| Formula | Space group | Case | Theory | Remark | Result |
|---|---|---|---|---|---|
| Au3Sn2Pb | R32 | - | PET-OMat-S (machine-learned potential) | - | Hill-averaged shear modulus G_H 12.16 GPa; Young's modulus (Voigt–Reuss–Hill average) 34.40 GPa; elastic stiffness coefficient c11 76.38 GPa; elastic stiffness coefficient c12 62.74 GPa; elastic stiffness coefficient c13 55.22 GPa; elastic stiffness coefficient c33 109.3 GPa |
| SrCu2Cd | R-3m | - | MACE-MPA-0 (machine-learned potential) | - | elastic stiffness coefficient c44 13.43 GPa; Poisson's ratio ν_H in the Hill approximation 0.309; aggregate compressional wave velocity V_P 3.127 km/s; isotropic aggregate V_S 1.645 km/s; Debye temperature Θ_D from the average sound velocity 191.2 K |
| ZrNiAuAl | P-3m1 | - | DFT-LDA | - | volume per atom 15.9 Å³/atom |
| MgCd2ZnSe4 | Pm | at 2 GPa | DFT-LDA | - | calculated E_g 0.98 eV |
| VTa2NbC4 | Cmmm | - | HSE06 hybrid DFT | - | D(E) averaged from about 0.2 eV below to about 0.2 eV above E_F 0.314 states/eV per atom |
| AuRhS2 | R-3m | - | r2SCAN meta-GGA | - | m_h* (harmonic average over directions) 0.815 m_0 |
| SrCuInSe3 | P21/m | - | r2SCAN meta-GGA | - | CBM effective mass 0.17 m_0 |
| ZrAg2Au | I4/mmm | - | r2SCAN meta-GGA | without LO-TO splitting | highest optical phonon frequency at Γ 190 cm^-1 |